First-principles data

Ba2MgS3 in P-3m1, no. 164 by DFT (r2SCAN) => elastic Debye temperature 250.3 K